Relaxed structures from a DFT study of Cr on Si's site at the Lomer edge dislocation in Si (Fd-3m)

They can include metastable forms and reference structures, such as a clean host or a free molecule. Learned potentials proposed many of the starting structures, and made any amorphous part.

The defect in the dipole's cell (CrSi559, net moment 2 μB), relaxed in r2SCAN:
560
Lattice="19.118 -19.3038 -1.9265 19.1181 19.3038 1.9234 0 0 15.3992" pbc="T T T"
Si 19.198 -17.251 -0.001
Si 21.215 -15.869 -0.002
Si 17.389 -15.844 -0.002
Si 15.897 -11.684 0.003
Si 19.631 -11.747 0
Si 23.479 -11.75 0.007
Si 12.133 -11.552 -0.003
Si 21.562 -10.368 0.01
Si 25.45 -10.37 -0.002
Si 10.199 -10.29 -0.001
Si 14.059 -10.288 -0.004
Si 17.789 -10.323 0.003
Si 8.273 -6.472 -0.001
Si 12.114 -6.47 -0.001
Si 15.826 -6.305 0.002
Si 23.39 -6.172 -0.006
Si 27.348 -6.034 -0.003
Si 31.273 -6.034 -0.003
Si 10.193 -5.238 -0.001
Si 6.49 -5.024 -0.001
Si 13.896 -5.02 0
Si 17.547 -4.778 0.016
Si 21.389 -4.808 -0.006
Si 25.281 -4.742 -0.004
Si 33.336 -4.74 -0.002
Si 29.31 -4.571 -0.003
Si 9.002 -1.246 -0.001
Si 11.384 -1.244 -0.001
Si 5.41 -0.767 0
Si 14.969 -0.756 0
Si 1.539 -0.711 0
Si 18.847 -0.706 -0.001
Si 22.721 -0.665 -0.003
Si 35.902 -0.667 -0.003
Si 26.663 -0.543 -0.003
Si 31.96 -0.544 -0.003
Si 19.484 -6.142 0.056
Si 18.848 -18.594 1.924
Si 17.579 -14.489 1.924
Si 21.396 -14.501 1.925
Si 19.531 -13.112 1.925
Si 23.401 -13.147 1.93
Si 15.826 -12.996 1.927
Si 10.196 -9.011 1.924
Si 14.052 -9.008 1.923
Si 17.782 -8.984 1.924
Si 21.551 -8.955 1.92
Si 25.448 -8.934 1.922
Si 29.311 -8.925 1.922
Si 8.263 -7.747 1.924
Si 12.128 -7.746 1.924
Si 15.895 -7.62 1.924
Si 19.625 -7.563 1.932
Si 23.468 -7.569 1.921
Si 27.374 -7.482 1.922
Si 10.193 -3.992 1.924
Si 6.582 -3.723 1.924
Si 13.804 -3.718 1.924
Si 17.369 -3.431 1.939
Si 21.216 -3.433 1.923
Si 25.161 -3.342 1.921
Si 33.462 -3.342 1.922
Si 29.312 -3.109 1.922
Si 8.504 -2.478 1.924
Si 11.88 -2.476 1.925
Si 4.986 -2.1 1.925
Si 15.386 -2.08 1.932
Si 19.197 -2.049 1.923
Si 23.056 -2.016 1.923
Si 35.568 -2.021 1.922
Si 27.056 -1.894 1.922
Si 31.567 -1.894 1.922
Si 7.939 1.894 1.924
Si 12.445 1.899 1.925
Si 3.938 2.019 1.925
Si 16.449 2.024 1.924
Si 20.308 2.057 1.923
Si 24.105 2.1 1.923
Si 34.52 2.099 1.922
Si 27.625 2.48 1.922
Si 31.002 2.479 1.922
Si 10.192 3.112 1.924
Si 6.044 3.34 1.925
Si 14.342 3.344 1.924
Si 18.29 3.439 1.924
Si 22.118 3.462 1.924
Si 25.702 3.723 1.923
Si 32.924 3.723 1.922
Si 29.314 3.995 1.922
Si 8.258 7.484 1.924
Si 12.131 7.484 1.924
Si 16.037 7.571 1.924
Si 19.88 7.564 1.923
Si 23.615 7.625 1.923
Si 27.384 7.749 1.922
Si 10.195 8.927 1.924
Si 14.057 8.936 1.924
Si 17.956 8.957 1.924
Si 21.725 8.985 1.923
Si 25.459 9.011 1.923
Si 23.68 12.993 1.923
Si 16.11 13.137 1.924
Si 19.975 13.109 1.924
Si 18.111 14.497 1.924
Si 21.928 14.487 1.923
Si 19.198 -17.252 3.849
Si 21.215 -15.87 3.849
Si 17.389 -15.845 3.849
Si 15.893 -11.681 3.849
Si 19.627 -11.741 3.847
Si 23.468 -11.735 3.847
Si 12.128 -11.555 3.849
Si 25.448 -10.369 3.847
Si 10.195 -10.291 3.849
Si 14.051 -10.292 3.848
Si 17.782 -10.32 3.849
Si 21.55 -10.346 3.846
Si 8.274 -6.472 3.849
Si 12.116 -6.471 3.848
Si 15.825 -6.308 3.849
Si 23.395 -6.167 3.847
Si 27.349 -6.034 3.847
Si 31.274 -6.034 3.847
Si 10.194 -5.238 3.849
Si 6.49 -5.024 3.849
Si 13.898 -5.02 3.848
Si 17.575 -4.811 3.848
Si 21.393 -4.807 3.846
Si 25.286 -4.738 3.847
Si 33.336 -4.74 3.847
Si 29.311 -4.571 3.847
Si 9.001 -1.246 3.849
Si 11.382 -1.243 3.85
Si 5.41 -0.767 3.85
Si 1.539 -0.711 3.85
Si 18.847 -0.706 3.849
Si 22.72 -0.665 3.849
Si 35.902 -0.667 3.847
Si 26.664 -0.543 3.847
Si 31.96 -0.544 3.847
Si 7.545 0.544 3.849
Si 3.603 0.666 3.85
Si 16.781 0.671 3.849
Si 20.656 0.714 3.849
Si 24.529 0.767 3.848
Si 34.095 0.766 3.847
Si 28.121 1.246 3.847
Si 30.503 1.246 3.847
Si 10.193 4.574 3.849
Si 14.218 4.742 3.849
Si 18.112 4.81 3.848
Si 21.929 4.818 3.848
Si 25.61 5.025 3.847
Si 33.016 5.022 3.848
Si 29.316 5.241 3.847
Si 8.232 6.036 3.849
Si 12.156 6.037 3.849
Si 16.11 6.169 3.849
Si 19.977 6.197 3.848
Si 23.682 6.312 3.848
Si 27.394 6.474 3.847
Si 31.237 6.476 3.845
Si 17.955 10.348 3.849
Si 21.724 10.321 3.848
Si 25.458 10.294 3.848
Si 14.057 10.371 3.849
Si 16.037 11.735 3.849
Si 19.879 11.741 3.848
Si 23.614 11.681 3.848
Si 12.13 11.822 3.849
Si 22.117 15.843 3.848
Si 18.291 15.868 3.849
Si 20.308 17.25 3.848
Si 19.528 -6.192 3.855
Si 14.966 -0.753 3.855
Si 12.834 0.552 3.852
Si 6.174 4.733 3.853
Si 18.848 -18.595 5.773
Si 17.579 -14.487 5.773
Si 21.394 -14.497 5.773
Si 19.531 -13.107 5.773
Si 23.395 -13.137 5.772
Si 15.825 -12.994 5.773
Si 10.196 -9.011 5.774
Si 14.051 -9.008 5.773
Si 17.783 -8.984 5.773
Si 21.551 -8.956 5.772
Si 25.448 -8.934 5.772
Si 29.311 -8.925 5.772
Si 8.263 -7.747 5.774
Si 12.127 -7.745 5.774
Si 15.894 -7.62 5.773
Si 19.627 -7.563 5.773
Si 23.468 -7.569 5.772
Si 27.374 -7.482 5.772
Si 10.194 -3.993 5.774
Si 6.582 -3.723 5.774
Si 13.804 -3.719 5.774
Si 17.385 -3.455 5.773
Si 21.212 -3.435 5.772
Si 25.161 -3.341 5.772
Si 33.462 -3.342 5.772
Si 29.312 -3.109 5.772
Si 8.504 -2.479 5.773
Si 11.881 -2.476 5.774
Si 4.986 -2.1 5.774
Si 15.397 -2.092 5.773
Si 19.196 -2.051 5.773
Si 23.054 -2.02 5.773
Si 35.568 -2.021 5.772
Si 27.056 -1.893 5.772
Si 31.566 -1.894 5.772
Si 7.94 1.892 5.776
Si 12.442 1.902 5.774
Si 3.938 2.018 5.775
Si 16.45 2.025 5.773
Si 20.308 2.058 5.773
Si 24.105 2.1 5.773
Si 34.52 2.099 5.772
Si 27.625 2.48 5.772
Si 31 2.478 5.773
Si 10.191 3.114 5.774
Si 6.045 3.337 5.777
Si 14.341 3.345 5.774
Si 18.29 3.441 5.773
Si 22.119 3.463 5.773
Si 25.702 3.724 5.772
Si 32.922 3.721 5.772
Si 29.314 3.995 5.772
Si 8.256 7.484 5.774
Si 12.13 7.485 5.774
Si 16.037 7.571 5.774
Si 19.88 7.564 5.773
Si 23.614 7.624 5.773
Si 27.382 7.748 5.773
Si 10.193 8.928 5.774
Si 14.057 8.936 5.774
Si 17.955 8.957 5.774
Si 21.724 8.985 5.773
Si 25.458 9.011 5.773
Si 23.681 12.993 5.773
Si 16.11 13.137 5.774
Si 19.976 13.109 5.773
Si 18.111 14.497 5.773
Si 21.928 14.487 5.773
Si 19.198 -17.252 7.697
Si 21.215 -15.87 7.696
Si 17.389 -15.845 7.697
Si 15.893 -11.681 7.698
Si 19.627 -11.741 7.698
Si 23.469 -11.735 7.697
Si 12.128 -11.555 7.698
Si 25.448 -10.369 7.697
Si 10.195 -10.291 7.699
Si 14.051 -10.292 7.698
Si 17.782 -10.32 7.697
Si 21.55 -10.346 7.698
Si 8.274 -6.472 7.699
Si 12.116 -6.471 7.699
Si 15.825 -6.307 7.698
Si 19.528 -6.193 7.691
Si 23.395 -6.167 7.697
Si 27.349 -6.034 7.697
Si 31.274 -6.034 7.697
Si 10.194 -5.238 7.699
Si 6.49 -5.024 7.699
Si 13.898 -5.02 7.699
Si 17.575 -4.811 7.698
Si 21.393 -4.807 7.699
Si 25.286 -4.739 7.697
Si 33.336 -4.74 7.697
Si 29.311 -4.571 7.697
Si 9.002 -1.248 7.699
Si 11.383 -1.243 7.699
Si 5.411 -0.768 7.699
Si 14.966 -0.753 7.692
Si 1.539 -0.712 7.699
Si 18.847 -0.706 7.697
Si 22.72 -0.665 7.696
Si 35.902 -0.668 7.697
Si 26.663 -0.543 7.698
Si 31.96 -0.544 7.697
Si 7.546 0.541 7.699
Si 12.834 0.551 7.696
Si 3.603 0.665 7.699
Si 16.782 0.671 7.697
Si 20.656 0.714 7.697
Si 24.529 0.767 7.698
Si 34.095 0.765 7.697
Si 28.12 1.247 7.697
Si 30.502 1.245 7.698
Si 10.192 4.574 7.699
Si 6.169 4.739 7.699
Si 14.217 4.742 7.699
Si 18.112 4.81 7.699
Si 21.929 4.818 7.698
Si 25.609 5.025 7.698
Si 33.016 5.023 7.697
Si 29.314 5.24 7.697
Si 8.23 6.037 7.699
Si 12.155 6.037 7.699
Si 16.109 6.169 7.699
Si 19.976 6.197 7.698
Si 23.681 6.312 7.698
Si 27.393 6.473 7.697
Si 31.234 6.474 7.697
Si 17.955 10.348 7.699
Si 21.724 10.321 7.698
Si 25.457 10.294 7.698
Si 14.057 10.371 7.699
Si 16.037 11.735 7.699
Si 19.879 11.741 7.698
Si 23.613 11.681 7.698
Si 12.13 11.822 7.699
Si 22.117 15.842 7.698
Si 18.291 15.867 7.698
Si 20.308 17.249 7.698
Si 18.848 -18.594 9.623
Si 17.579 -14.489 9.621
Si 21.396 -14.501 9.62
Si 19.531 -13.113 9.62
Si 23.401 -13.147 9.615
Si 15.826 -12.996 9.62
Si 10.196 -9.011 9.624
Si 14.052 -9.008 9.623
Si 17.782 -8.984 9.621
Si 21.551 -8.955 9.624
Si 25.448 -8.934 9.622
Si 29.311 -8.925 9.622
Si 8.263 -7.747 9.624
Si 12.128 -7.746 9.624
Si 15.895 -7.62 9.623
Si 19.625 -7.563 9.613
Si 23.468 -7.569 9.623
Si 27.374 -7.482 9.622
Si 10.194 -3.993 9.624
Si 6.582 -3.723 9.624
Si 13.804 -3.718 9.623
Si 17.37 -3.432 9.607
Si 21.217 -3.433 9.622
Si 25.161 -3.342 9.623
Si 33.462 -3.342 9.622
Si 29.312 -3.109 9.622
Si 8.504 -2.479 9.624
Si 11.88 -2.477 9.623
Si 4.986 -2.1 9.624
Si 15.386 -2.08 9.615
Si 19.197 -2.049 9.623
Si 23.057 -2.016 9.622
Si 35.568 -2.021 9.622
Si 27.056 -1.894 9.623
Si 31.566 -1.894 9.622
Si 7.94 1.892 9.622
Si 12.445 1.899 9.623
Si 3.938 2.018 9.623
Si 16.449 2.024 9.623
Si 20.308 2.057 9.623
Si 24.105 2.1 9.623
Si 34.52 2.099 9.621
Si 27.625 2.481 9.623
Si 31 2.478 9.622
Si 10.192 3.112 9.623
Si 6.045 3.338 9.621
Si 14.342 3.344 9.623
Si 18.29 3.439 9.623
Si 22.118 3.462 9.623
Si 25.702 3.723 9.623
Si 32.922 3.721 9.621
Si 29.314 3.995 9.623
Si 8.256 7.484 9.623
Si 12.13 7.485 9.624
Si 16.037 7.571 9.624
Si 19.88 7.564 9.623
Si 23.614 7.624 9.623
Si 27.382 7.748 9.622
Si 10.193 8.928 9.624
Si 14.057 8.936 9.624
Si 17.955 8.957 9.624
Si 21.724 8.985 9.623
Si 25.458 9.011 9.623
Si 23.681 12.993 9.623
Si 16.11 13.137 9.624
Si 19.976 13.109 9.623
Si 18.112 14.497 9.623
Si 21.928 14.487 9.623
Si 19.198 -17.251 11.547
Si 21.215 -15.869 11.547
Si 17.389 -15.844 11.547
Si 15.897 -11.684 11.544
Si 19.631 -11.748 11.545
Si 23.479 -11.749 11.537
Si 21.562 -10.368 11.533
Si 25.45 -10.37 11.546
Si 10.198 -10.29 11.549
Si 17.789 -10.323 11.542
Si 8.273 -6.472 11.549
Si 12.115 -6.471 11.549
Si 15.826 -6.305 11.545
Si 23.39 -6.172 11.55
Si 19.485 -6.143 11.491
Si 27.348 -6.034 11.547
Si 31.273 -6.034 11.547
Si 10.193 -5.238 11.549
Si 6.49 -5.024 11.549
Si 13.896 -5.02 11.547
Si 17.548 -4.779 11.53
Si 21.39 -4.808 11.55
Si 25.282 -4.742 11.548
Si 33.336 -4.74 11.547
Si 29.31 -4.571 11.547
Si 9.002 -1.246 11.548
Si 11.384 -1.244 11.549
Si 5.41 -0.767 11.549
Si 14.969 -0.756 11.547
Si 1.539 -0.711 11.549
Si 18.847 -0.706 11.547
Si 22.721 -0.665 11.548
Si 35.902 -0.667 11.546
Si 26.663 -0.543 11.548
Si 31.96 -0.544 11.547
Si 7.545 0.544 11.548
Si 12.836 0.549 11.548
Si 3.603 0.666 11.549
Si 16.782 0.671 11.547
Si 20.657 0.713 11.547
Si 24.529 0.767 11.548
Si 34.095 0.766 11.546
Si 28.121 1.246 11.547
Si 30.503 1.246 11.548
Si 10.194 4.573 11.548
Si 6.174 4.733 11.545
Si 14.218 4.742 11.549
Si 18.112 4.809 11.548
Si 21.929 4.818 11.548
Si 25.61 5.025 11.547
Si 33.016 5.022 11.546
Si 29.316 5.242 11.548
Si 8.232 6.035 11.548
Si 12.156 6.036 11.548
Si 16.11 6.169 11.548
Si 19.977 6.197 11.548
Si 23.682 6.312 11.547
Si 27.394 6.474 11.548
Si 31.237 6.476 11.548
Si 17.955 10.348 11.549
Si 21.724 10.321 11.548
Si 25.458 10.294 11.548
Si 14.057 10.371 11.549
Si 16.037 11.735 11.549
Si 19.879 11.741 11.548
Si 23.614 11.681 11.548
Si 12.13 11.822 11.549
Si 22.117 15.842 11.548
Si 18.291 15.867 11.548
Si 20.308 17.249 11.548
Si 12.133 -11.551 11.55
Si 14.059 -10.288 11.551
Si 18.848 -18.594 13.473
Si 17.58 -14.488 13.472
Si 21.395 -14.5 13.472
Si 19.532 -13.111 13.472
Si 23.396 -13.139 13.472
Si 15.83 -12.991 13.473
Si 10.203 -9.009 13.474
Si 14.073 -8.999 13.473
Si 17.806 -9 13.472
Si 21.595 -9.019 13.471
Si 25.459 -8.934 13.471
Si 29.316 -8.926 13.472
Si 8.268 -7.747 13.474
Si 12.139 -7.745 13.473
Si 15.926 -7.609 13.473
Si 23.471 -7.58 13.471
Cr 19.678 -7.518 13.474
Si 27.382 -7.482 13.472
Si 10.193 -3.992 13.474
Si 6.582 -3.723 13.474
Si 13.805 -3.72 13.473
Si 17.377 -3.445 13.472
Si 21.208 -3.435 13.472
Si 25.158 -3.342 13.472
Si 33.462 -3.342 13.472
Si 29.311 -3.109 13.472
Si 8.504 -2.478 13.473
Si 11.882 -2.477 13.474
Si 4.986 -2.1 13.474
Si 15.392 -2.087 13.473
Si 19.194 -2.049 13.473
Si 23.051 -2.021 13.472
Si 35.568 -2.02 13.471
Si 27.054 -1.894 13.472
Si 31.566 -1.894 13.472
Si 7.939 1.894 13.474
Si 12.445 1.899 13.473
Si 3.938 2.019 13.474
Si 16.45 2.024 13.473
Si 20.308 2.057 13.473
Si 24.105 2.101 13.473
Si 34.52 2.099 13.471
Si 27.625 2.48 13.472
Si 31.002 2.479 13.473
Si 10.192 3.112 13.473
Si 6.044 3.34 13.473
Si 14.342 3.344 13.473
Si 18.291 3.439 13.473
Si 22.118 3.462 13.473
Si 25.702 3.724 13.472
Si 32.924 3.723 13.472
Si 29.314 3.995 13.472
Si 8.258 7.483 13.473
Si 12.131 7.484 13.473
Si 16.037 7.571 13.473
Si 19.88 7.564 13.473
Si 23.615 7.624 13.473
Si 27.384 7.749 13.473
Si 10.195 8.927 13.473
Si 14.057 8.935 13.473
Si 17.956 8.957 13.474
Si 21.725 8.985 13.473
Si 25.459 9.011 13.473
Si 23.68 12.993 13.473
Si 16.11 13.137 13.474
Si 19.975 13.109 13.473
Si 18.111 14.497 13.473
Si 21.928 14.487 13.473
Si 7.545 0.543 15.399
Si 12.836 0.549 15.399
Si 3.603 0.666 15.399
Si 16.782 0.671 15.398
Si 20.657 0.713 15.397
Si 24.529 0.767 15.397
Si 34.095 0.766 15.396
Si 28.122 1.246 15.396
Si 30.504 1.246 15.397
Si 10.193 4.573 15.398
Si 6.17 4.738 15.398
Si 14.218 4.742 15.398
Si 18.112 4.809 15.398
Si 21.929 4.818 15.398
Si 25.61 5.025 15.397
Si 33.019 5.026 15.397
Si 29.315 5.241 15.397
Si 8.231 6.036 15.398
Si 12.155 6.036 15.398
Si 16.11 6.169 15.398
Si 19.977 6.197 15.398
Si 23.682 6.312 15.397
Si 27.394 6.474 15.397
Si 31.237 6.475 15.396
Si 17.957 10.348 15.398
Si 21.726 10.321 15.397
Si 25.461 10.295 15.397
Si 14.059 10.37 15.398
Si 16.039 11.734 15.398
Si 19.88 11.741 15.398
Si 23.616 11.681 15.397
Si 12.133 11.822 15.398
Si 22.117 15.843 15.398
Si 18.291 15.868 15.398
Si 20.308 17.25 15.398
